DFT results

We ran PBEsol on HSE06 geometries on a complex of Lu at the Hf position and Sn at the Hf position in monoclinic HfO2 (space group P2_1/c) (charge +1, spin 1, about C1 symmetry, nucleus: Hf with 7 O at 2.01 to 2.34 Å, 3.77 Å from the atom with the most spin) and found that its atomic spin population (Voronoi partitioning) is -0.011 electrons. When Sc on Si's site next to a vacancy of C in 4H-SiC (space group P63mc) (4H polytype, charge -2, spin 1/2, on the hexagonal site of C and the quasi-cubic site of Si, about Cs symmetry, nucleus: Si with 3 C at 1.91 to 1.92 Å, 2.67 Å from the atom with the most spin) is calculated with DD-PBE0 on HSE06 geometries, the atomic spin population (Voronoi partitioning) is 0.022 electrons.